| crystal | symmetry | case | observed | theory | calculated VBM–CBM gap [eV] |
|---|---|---|---|---|---|
| Ta₂AlC MAX phase | - | external pressure of 10 GPa | Ta2AlC (211 MAX phase, P63/mmc) at ambient pressure: band gap 0 eV (a metal, no gap) | HSE06 hybrid DFT | 0.00 |
| hexagonal Ti₆RuGa₂ | #189 | - | - | HSE06 hybrid DFT | 0.00 |